Simulation summary

- orthorhombic BaCu2GeSe4 (I222): HSE calculated band-gap energy 1.25 eV [experiment: BaCu2GeSe4 (trigonal, P31): band gap = 1.88 eV (single crystal)]
- tetragonal BaNa2Se4Si (I-42m): HISS calculated band-gap energy 3.53 eV
- hexagonal IrNi2 (P-6m2): HSE calculated band-gap energy 0.00 eV
- rhombohedral F6KP (R-3): HSE calculated band-gap energy 10.06 eV
- tetragonal ordered Sc0.5In0.5N (P4/nmm): mTASK calculated band-gap energy 1.38 eV
- monoclinic Au2Li2O4PbSn (C2): HSE calculated band-gap energy 1.70 eV
- Sr2CdBi2 (Cmc21), on the lattice of Sr2MgBi2: HSE calculated band-gap energy 0.44 eV
- cubic RhTeY (F-43m), -2.4% biaxial strain in the (111) plane: HSE calculated band-gap energy 0.85 eV
- MgCd3O4 (Pmmm): r²SCAN calculated band-gap energy 0.48 eV
- tetragonal Pt5SbZr (P4/mmm): rev-vdW-DF2 calculated band-gap energy 0.00 eV
- rhombohedral ordered Mg0.4Hg0.6S0.8Se0.2 (R3m): N12-SX calculated band-gap energy 0.95 eV
- triclinic In2S2Se2Zn (P1): HSE calculated band-gap energy 2.19 eV
- triclinic ordered Al2STe1.5Se0.5 (P1): HSE calculated band-gap energy 3.20 eV
- triclinic Ag2CuO4Sb (P1), on the lattice of Ag2CuAsO4: GGA-PBEsol calculated band-gap energy 0.00 eV
- Ba3GaO4F (I4/mcm): optB88-vdW calculated band-gap energy 4.14 eV
- trigonal CdHgMgS3 (P3m1): HSE06@PBE calculated band-gap energy 1.71 eV